According to DFT (r2SCAN), NaAg(CN)2 in C2/c has an electronic permittivity of 2.97, an ionic permittivity of 1.77, a refractive index of 1.72, a birefringence of 0.092, a reflectance below the gap of 0.071 and an electronic polarisability of 9.74 Å³ per formula unit. At the hybrid DFT (HSE06) level, BaTm2O4 in Pnma shows an electronic permittivity of 3.81, a refractive index of 1.95, a birefringence of 0.023, a reflectance below the gap of 0.104 and an electronic polarisability of 12.0 Å³ per formula unit.